Simulation summary

zinc-blende InP in F-43m, P on In's site, charge 0, atom: P with 3 In at 2.52 Å, 2.3 Å from the defect / r2SCAN ΔSCF (remark: such values missed their lab check, which had only other elements; one k-point can split like atoms by about 0.3 eV) / P 2p XPS chemical shift relative to the defect-free host -0.60 eV / initial-state contribution to the P 2p core-level shift relative to the perfect crystal -0.60 eV / screening contribution to the P 2p binding-energy shift with respect to the pristine crystal 0.00 eV